First-principles data

TMA/InP(110) (clean surface), not dissociated, surface concentration 0.68E14 cm-2; RPA@PBEsol//r²SCAN+rVV10 (remark: not checked against measurements; counts from the monomer, though the vapour can be largely dimers); E_ads (negative for stable adsorption): -1.10 eV
Zr(NMe2)4 adsorbed on α-cristobalite SiO2(101) with 4.9 single silanols per nm², not dissociated, surface concentration 0.61E14 cm-2; ωB97M-V//r²SCAN+rVV10 (remark: the same calculation in r2SCAN+rVV10 missed its lab check; at best metastable, as a reacted form is lower in r2SCAN+rVV10); E_ads (negative for stable adsorption): -1.12 eV
Cu(111) surface with adsorbed Cu(acac)2, acac: acetylacetonate; r²SCAN+rVV10//rev-vdW-DF2 (remark: the same calculation in rev-vdW-DF2 missed its lab check); adsorption energy (negative values indicate binding): -2.00 eV; formation energy referenced to solid Cu and gas-phase CH4, H2O and H2: 11.08 eV
MoOF3_ads on molybdenum (321); optB88-vdW//rev-vdW-DF2 (remark: the same calculation in rev-vdW-DF2 missed its lab check); adsorption energy (negative values indicate binding): -5.31 eV; formation energy referenced to solid Mo and gas-phase HF, H2O and H2: -5.61 eV
adsorbed C2H4 on 4H-SiC(0001):OH with every surface Si site bearing one OH, not dissociated, surface concentration 1.02E14 cm-2; HSE06-D3//r²SCAN+rVV10 (remark: not checked against measurements; an idealized termination); E_ads (negative for stable adsorption): -0.22 eV
SiCl2 adsorbed on Si-terminated CoSi2(111) precovered with 16.1 Si per nm², 1.12 nm² cell; RPBE//rev-vdW-DF2 (remark: the same calculation in rev-vdW-DF2 missed its lab check on clean surfaces); adsorption energy (negative values indicate binding): -1.11 eV; E_ads − E_ads(clean surface), positive if weaker: 0.49 eV
SiI4 adsorbed on the silicon-terminated (112) face of tetragonal MoSi2 already carrying 7.3 silicon adatoms per square nanometer, lateral cell area: 1.24 nm²; optB88-vdW//rev-vdW-DF2 (remark: the same calculation in rev-vdW-DF2 missed its lab check on clean surfaces; the search may have missed a lower arrangement of the layer); adsorption energy (negative values indicate binding): -1.02 eV
AlH(CH3)2 adsorbed at the Al-terminated γ-TiAl(110) surface; r²SCAN+rVV10//rev-vdW-DF2 (remark: the same calculation in rev-vdW-DF2 missed its lab check; the slab's lower magnetic state isn't used); adsorption energy (negative values indicate binding): -1.81 eV; formation energy, ΔE_form, using solid Al, CH4 gas and H2 gas as references: 0.14 eV
adsorbed Si2H6 on an unsupported MoS2 monolayer, not dissociated, surface concentration 0.72E14 cm-2; rev-vdW-DF2//r²SCAN+rVV10 (remark: not checked against measurements); E_ads (negative for stable adsorption): -0.30 eV
tBuCOOH adsorbed on hydroxylated α-Al2O3(0001), with 15.3 bridging OH per nm², coverage 0.73 per nm², intact; r²SCAN+rVV10 (remark: not checked against measurements); E_ads (negative for stable adsorption): -1.11 eV
tricarbonyl(1,3-cyclohexadiene)ruthenium adsorbed on TiN(111), with a full layer of O in the places of the next N, and H on one O in three, not dissociated, surface concentration 1.08E14 cm-2; r²SCAN+rVV10 (remark: not checked against measurements; an idealized termination); E_ads (negative for stable adsorption): -0.90 eV
Si2H6 on hydroxylated m-HfO2(-111) (2.3 terminal OH, 2.3 bridging OH, 2.3 H2O per nm²), not dissociated, surface concentration 0.76E14 cm-2; ωB97M-V//r²SCAN+rVV10 (remark: not checked against measurements); E_ads (negative for stable adsorption): -0.56 eV
AlH2I adsorbed on Al-terminated Al3Ta(110); r²SCAN+rVV10//rev-vdW-DF2 (remark: the same calculation in rev-vdW-DF2 missed its lab check); adsorption energy (negative values indicate binding): -2.53 eV; formation energy, ΔE_form, using solid Al, HI gas and H2 gas as references: -2.52 eV
HCl(ads) on a-Ta2O5, OH site density 4.7 /nm², not dissociated, surface concentration 0.79E14 cm-2; ωB97M-V//r²SCAN+rVV10 (remark: not checked against measurements; one small patch, and a learned potential made the glass; the surface is metastable, as it has a lower form; at best metastable, as a reacted form is lower in r2SCAN+rVV10); E_ads (negative for stable adsorption): -0.45 eV
SiMe3Cl adsorbed on Si0.5Ge0.5(100), with OH on each dimer's Si and H on its Ge, on alternate sides of the row, not dissociated, surface concentration 0.82E14 cm-2; HSE06-D3//r²SCAN+rVV10 (remark: not checked against measurements; one random arrangement of the alloy); E_ads (negative for stable adsorption): -0.63 eV
amorphous Si3N4 with 4.3 NH2 and 4.3 NH per nm², with adsorbed Si2H6, not dissociated, surface concentration 0.86E14 cm-2; r²SCAN+rVV10 (remark: not checked against measurements; one small patch, and a learned potential made the glass; the surface is metastable, as it has a lower form); E_ads (negative for stable adsorption): -0.49 eV